Calculated properties

At the TM level, tetragonal LaLuNb2S8 (space group I-4) (remark: doubtful: the cell and its end members may not have kept one structure) shows an energy of mixing from LaNbS4 and LuNbS4 in the I41/a structure of 8.959 meV/atom.